Stillinger-Weber (force field) predicts that Hg7S2Se3Te2 (R3m) has an isotropic shear modulus μ (Hill approximation) of 17.04 GPa, a modulus of elasticity (Hill average) of 45.98 GPa, a single-crystal elastic constant C11 of 72.91 GPa, a single-crystal elastic constant C12 of 38.99 GPa, a single-crystal elastic constant C13 of 37.89 GPa and a single-crystal elastic constant C33 of 82.35 GPa.
SevenNet-0 (machine-learned potential) gives La3Sb2Te (P-3m1) an isotropic shear modulus μ (Hill approximation) of 22.06 GPa, a modulus of elasticity (Hill average) of 58.17 GPa, a single-crystal elastic constant C11 of 84.34 GPa, a single-crystal elastic constant C12 of 35.55 GPa, a single-crystal elastic constant C13 of 43.91 GPa and a single-crystal elastic constant C33 of 65.90 GPa.
MACE-MPA-0 (machine-learned potential) gives LiLa2AuO2Se2 (P-4m2) an isotropic shear modulus μ (Hill approximation) of 20.38 GPa, a modulus of elasticity (Hill average) of 55.61 GPa, a single-crystal elastic constant C11 of 134.5 GPa, a single-crystal elastic constant C12 of 46.71 GPa, a single-crystal elastic constant C13 of 48.13 GPa and a single-crystal elastic constant C33 of 79.51 GPa.
GGA-PBEsol gives barium strontium zinc antimonide (BaSrZnSb2) (Cmc21) an isotropic shear modulus μ (Hill approximation) of 20.06 GPa, a modulus of elasticity (Hill average) of 50.64 GPa, a VRH Poisson's ratio of 0.262, a longitudinal wave velocity of the polycrystalline aggregate of 3.385 km s⁻¹ and a polycrystalline shear wave velocity of 1.922 km s⁻¹.
PET-OMAD-S (machine-learned potential) gives rubidium barium antimonide (RbBaSb) (F-43m) an isotropic shear modulus μ (Hill approximation) of 6.04 GPa, a modulus of elasticity (Hill average) of 16.48 GPa, a single-crystal elastic constant C11 of 31.85 GPa, a single-crystal elastic constant C12 of 14.45 GPa, a single-crystal elastic constant C44 of 4.71 GPa and a VRH Poisson's ratio of 0.364.
PET-OMat-S+D3(BJ) (machine-learned potential) predicts that In3Al2P3N2 (R3m) has an isotropic shear modulus μ (Hill approximation) of 27.96 GPa, a modulus of elasticity (Hill average) of 75.61 GPa, a single-crystal elastic constant C11 of 112.5 GPa, a single-crystal elastic constant C12 of 65.99 GPa, a single-crystal elastic constant C13 of 58.84 GPa and a single-crystal elastic constant C33 of 188.4 GPa.
PET-OMat-S (machine-learned potential) predicts that La2Zn2AsP (C2/m) has an isotropic shear modulus μ (Hill approximation) of 42.17 GPa, a modulus of elasticity (Hill average) of 105.8 GPa, a largest normal-mode wavenumber at the simulation cell's Brillouin-zone center of 315.4 cm⁻¹, a mixing energy relative to LaZnAs and LaZnP in the P63/mmc structure of 4.823 meV/atom, a VRH Poisson's ratio of 0.254 and a longitudinal wave velocity of the polycrystalline aggregate of 4.445 km s⁻¹.
PET-OMat-S (machine-learned potential) gives BaSrWMoO8 (I-4) an isotropic shear modulus μ (Hill approximation) of 25.11 GPa, a modulus of elasticity (Hill average) of 65.78 GPa, a single-crystal elastic constant C11 of 94.97 GPa, a single-crystal elastic constant C12 of 50.78 GPa, a single-crystal elastic constant C13 of 38.14 GPa and a single-crystal elastic constant C33 of 79.67 GPa.
GGA-PBEsol gives Na3PTe4 (I-43m) an isotropic shear modulus μ (Hill approximation) of 6.35 GPa, a modulus of elasticity (Hill average) of 17.14 GPa, a single-crystal elastic constant C11 of 28.30 GPa, a single-crystal elastic constant C12 of 14.44 GPa, a single-crystal elastic constant C44 of 5.99 GPa and a VRH Poisson's ratio of 0.350.
SevenNet-0 (machine-learned potential) predicts that sodium mercury tin sulfide (Na2HgSnS4) (I-4) has an isotropic shear modulus μ (Hill approximation) of 7.97 GPa, a modulus of elasticity (Hill average) of 21.90 GPa, a single-crystal elastic constant C11 of 43.12 GPa, a single-crystal elastic constant C12 of 23.88 GPa, a single-crystal elastic constant C13 of 25.94 GPa and a single-crystal elastic constant C33 of 28.73 GPa.
GGA-PBEsol predicts that strontium platinum oxide (Sr3PtO4) (I4/mmm) has an isotropic shear modulus μ (Hill approximation) of 39.49 GPa, a modulus of elasticity (Hill average) of 105.2 GPa, a single-crystal elastic constant C11 of 267.6 GPa, a single-crystal elastic constant C12 of 137.2 GPa and a single-crystal elastic constant C13 of 21.13 GPa.
MACE-MPA-0 (machine-learned potential) predicts that ordered ZnS0.8Se0.2 (R3m) has an isotropic shear modulus μ (Hill approximation) of 30.10 GPa, a modulus of elasticity (Hill average) of 78.58 GPa, a single-crystal elastic constant C11 of 116.4 GPa, a single-crystal elastic constant C12 of 46.56 GPa, a single-crystal elastic constant C13 of 37.68 GPa and a single-crystal elastic constant C33 of 128.5 GPa.
MACE-MPA-0 (machine-learned potential) gives cadmium silver tin telluride (CdAg2SnTe4) (I-42m) an isotropic shear modulus μ (Hill approximation) of 10.30 GPa, a modulus of elasticity (Hill average) of 28.02 GPa, a single-crystal elastic constant C11 of 41.16 GPa, a single-crystal elastic constant C12 of 30.34 GPa, a single-crystal elastic constant C13 of 29.04 GPa and a single-crystal elastic constant C33 of 40.85 GPa.
PET-MAD-S 1.6 (machine-learned potential) predicts that intermetallic TaHfW4Mo2 (P-4m2) has an isotropic shear modulus μ (Hill approximation) of 94.59 GPa, a modulus of elasticity (Hill average) of 244.8 GPa, a single-crystal elastic constant C11 of 325.0 GPa, a single-crystal elastic constant C12 of 133.9 GPa, a single-crystal elastic constant C13 of 136.1 GPa and a single-crystal elastic constant C33 of 318.7 GPa.
MACE-MPA-0 (machine-learned potential) predicts that ordered Mg0.2Zn0.8S0.8Te0.2 (R3m) has an isotropic shear modulus μ (Hill approximation) of 22.46 GPa, a modulus of elasticity (Hill average) of 59.37 GPa, a single-crystal elastic constant C11 of 85.30 GPa, a single-crystal elastic constant C12 of 41.51 GPa, a single-crystal elastic constant C13 of 34.94 GPa and a single-crystal elastic constant C33 of 107.0 GPa.
GGA-PBEsol predicts that BaV2As2O11 (R-3m) has an isotropic shear modulus μ (Hill approximation) of 48.39 GPa, a modulus of elasticity (Hill average) of 121.8 GPa, a single-crystal elastic constant C11 of 202.0 GPa, a single-crystal elastic constant C12 of 96.83 GPa and a single-crystal elastic constant C13 of 36.88 GPa.
PET-MAD-S 1.6 (machine-learned potential) predicts that ordered Ba0.5Ca0.5AgZn (P-3m1) has an isotropic shear modulus μ (Hill approximation) of 14.68 GPa, a modulus of elasticity (Hill average) of 39.28 GPa, a single-crystal elastic constant C11 of 73.08 GPa, a single-crystal elastic constant C12 of 36.00 GPa, a single-crystal elastic constant C13 of 32.02 GPa and a single-crystal elastic constant C33 of 39.96 GPa.
SevenNet-0 (machine-learned potential) gives intermetallic W3Rh2Pt (P4/mmm) an isotropic shear modulus μ (Hill approximation) of 55.84 GPa, a modulus of elasticity (Hill average) of 159.4 GPa, a single-crystal elastic constant C11 of 514.8 GPa, a single-crystal elastic constant C12 of 235.8 GPa, a single-crystal elastic constant C13 of 331.8 GPa and a single-crystal elastic constant C33 of 469.4 GPa.
SevenNet-0 (machine-learned potential) predicts that cesium rubidium gallium fluoride (Cs2RbGaF6) (R-3) has an isotropic shear modulus μ (Hill approximation) of 13.57 GPa, a modulus of elasticity (Hill average) of 35.58 GPa, a single-crystal elastic constant C11 of 48.17 GPa, a single-crystal elastic constant C12 of 20.61 GPa, a single-crystal elastic constant C13 of 25.12 GPa and a single-crystal elastic constant C33 of 44.36 GPa.
r²SCAN predicts that β-beryllium nitride has an isotropic shear modulus μ (Hill approximation) of 186.5 GPa, a modulus of elasticity (Hill average) of 436.2 GPa, a single-crystal elastic constant C11 of 492.8 GPa, a single-crystal elastic constant C12 of 125.8 GPa and a single-crystal elastic constant C13 of 75.58 GPa.
PET-OMAD-S (machine-learned potential) predicts that HfCuGaAl (Pmmm) has an isotropic shear modulus μ (Hill approximation) of 64.60 GPa, a modulus of elasticity (Hill average) of 162.7 GPa, a VRH Poisson's ratio of 0.260, a longitudinal wave velocity of the polycrystalline aggregate of 4.681 km s⁻¹, a polycrystalline shear wave velocity of 2.668 km s⁻¹ and a Debye temperature derived from elastic moduli of 354.1 K.
PET-OMat-S (machine-learned potential) gives intermetallic Mn4ZnAl (Cmmm) an isotropic shear modulus μ (Hill approximation) of 110.2 GPa, a modulus of elasticity (Hill average) of 276.7 GPa, a VRH Poisson's ratio of 0.256, a longitudinal wave velocity of the polycrystalline aggregate of 6.737 km s⁻¹, a polycrystalline shear wave velocity of 3.860 km s⁻¹ and a Debye temperature derived from elastic moduli of 562.6 K.
PET-MAD-S 1.6 (machine-learned potential) predicts that Ba2ZnWS6 (Fm-3m) has an isotropic shear modulus μ (Hill approximation) of 29.48 GPa, a modulus of elasticity (Hill average) of 78.11 GPa, a single-crystal elastic constant C11 of 107.6 GPa, a single-crystal elastic constant C12 of 57.67 GPa, a single-crystal elastic constant C44 of 32.94 GPa and a VRH Poisson's ratio of 0.325.
MACE-MPA-0 (machine-learned potential) gives ordered In0.5Al0.5P0.25Sb0.75 (Pmm2) an isotropic shear modulus μ (Hill approximation) of 21.99 GPa, a modulus of elasticity (Hill average) of 57.69 GPa, a largest normal-mode wavenumber at the simulation cell's Brillouin-zone center of 374.9 cm⁻¹, a VRH Poisson's ratio of 0.311, an empirical-model Hv of 3.321 GPa and a longitudinal wave velocity of the polycrystalline aggregate of 4.138 km s⁻¹.